Fe$_{2}$Ni$_{9}$Sn (P4/mmm) was studied in r2SCAN meta-GGA, where its magnetisation equals 0.97 T and its spin polarisation at Fermi level equals -54 %. Within r2SCAN meta-GGA, Sc$_{2}$CoAs (P2$_{1}$/m) is found to have a mean Bader basin volume (Sc) of 11.5 Å³, a mean Bader basin volume (Co) of 21.0 Å³ and a mean Bader basin volume (As) of 26.0 Å³. Within r2SCAN meta-GGA, Zr$_{4}$GaC$_{3}$ (P6$_{3}$/mmc) is found to have a shear modulus of 125 GPa, a Young's modulus of 300 GPa, a Poisson ratio of 0.20, a density of 6.48 g/cm³, a hydrostatic bulk modulus of 168 GPa and a universal anisotropy index of 0.05. Within r²SCAN+U, FrNi(CO$_{3}$)$_{2}$ (R$\bar{3}$) is found to have a volume of 14.4 Å³/atom. Within r2SCAN meta-GGA, YInSi (Cmcm) is found to have a formation energy of -0.58 eV/atom. Y$_{3}$PtZn$_{3}$ (Imm2) was studied in r2SCAN meta-GGA, where its bulk modulus equals 72 GPa. LaMg$_{2}$Zn$_{2}$In$_{2}$ (R$\bar{3}$m) was studied in r2SCAN meta-GGA, where its mean Bader basin volume (La) equals 24.4 Å³, its mean Bader basin volume (Mg) equals 9.1 Å³, its mean Bader basin volume (Zn) equals 22.9 Å³ and its mean Bader basin volume (In) equals 37.7 Å³. CsK$_{2}$CdI$_{5}$ (I4/mcm) was studied in r²SCAN+rVV10, where its nearest neighbours (Cd–I) equals 2.78 Å, its nearest neighbours (K–I) equals 3.48 Å and its nearest neighbours (Cs–I) equals 4.03 Å. Zr$_{2}$AgGa (Fm$\bar{3}$m) was studied in r2SCAN meta-GGA, where its wavelength (dip in reflectance) equals 400 nm and its reflectance (dip in reflectance) equals 43 %. Within HSE06 hybrid DFT, CaRuF$_{5}$ (P2$_{1}$/c) is found to have a theoretical band gap of 2.84 eV. Within r2SCAN meta-GGA, YNiCu (P$\bar{6}$m2) is found to have a width of hyperbolic range of 0.00 eV and a mean interband ε2 from 800 to 2500 nm of 36. Within r2SCAN meta-GGA, LaZrRh (P4/nmm) is found to have a theoretical band gap of 0.00 eV.